In₄N₃Cl₃ (space group Cm, #8)
functional: r2SCAN+rVV10
remark: doubtful: it includes the strain energy of another functional's geometry
formation energy: -0.35 eV per atom

ScAlN2 (space group P4/mmm)
functional: DFT (PBEsol)
formation energy: -1.54 eV per atom

LaSi₂TaO₈ (space group I4̄m2, #119)
functional: PW91
remark: doubtful: it includes the strain energy of another functional's geometry
formation energy: -2.83 eV per atom

Zr₃Si₃N₈ (space group Pm, #6)
functional: PW91
remark: doubtful: it includes the strain energy of another functional's geometry
formation energy: -1.13 eV per atom

BiSbI₂Br₄, free-standing 2D crystal
functional: DFT (PBE)
formation energy: -0.73 eV per atom

LiAuSn2 (space group P-3m1)
functional: DFT (PBEsol)
formation energy: -0.32 eV per atom

Ga₄B₂Sb₃P₃ (space group P1, #1)
functional: DFT-LDA
formation energy: -0.03 eV per atom

ZrSeS2 (space group Pm), sheet, 1 layer
functional: r2SCAN+D3(BJ)
formation energy: -1.36 eV per atom

Hg2Zn3TeS2Se2 (space group Pm)
functional: DFT (PBEsol)
remark: doubtful: it includes the strain energy of another functional's geometry
formation energy: -0.42 eV per atom

HZO (space group Pmmn, #59)
functional: DFT (PBEsol)
formation energy: -3.59 eV per atom

hafnium zirconium selenide Hf₄ZrSe₁₀ (space group C2/m, #12), free-standing 2D crystal, layer count 1
functional: vdW-DF-C09
remark: doubtful: it includes the strain energy of another functional's geometry
formation energy: -1.29 eV per atom

Mg3PbO4 (space group I4mm)
functional: DFT-LDA
formation energy: -2.20 eV per atom

ferrous chloride (space group R3̄m, #166)
functional: MACE-MPA-0 (machine-learned potential)
remark: doubtful: it includes the strain energy of another functional's geometry
formation energy: -0.82 eV per atom
observed: formation enthalpy = -341.8 kJ/mol (lawrencite, 298 K)

Nb2W2S6TeSe (space group Pm)
functional: PET-OMat-S (machine-learned potential)
remark: doubtful: it includes the strain energy of another functional's geometry
formation energy: -0.80 eV per atom

WMoS3O, sheet
functional: DFT (PBEsol)
formation energy: -1.17 eV per atom

zirconium tantalum aluminum carbide Zr₃Ta₃Al₂C₄ (space group P3̄m1, #164)
functional: LAK
remark: doubtful: it includes the strain energy of another functional's geometry
formation energy: -0.75 eV per atom